Compound & System & Method & Remark & Preferred charge state for a Fermi level at the valence band top of amorphous Si$_{3}$N$_{4}$ [e] & Stable charge q with the Fermi energy at the amorphous Si$_{3}$N$_{4}$ conduction-band edge [e] \\
\hline
N on O's site near the interface of SiO2 on Si3N4 & 1.4 Å into the amorphous SiO2 from interface 2, at a site bonded to 2 Si & r²SCAN & one site in one model; shallow levels aren't counted & 0.00 & -1 \\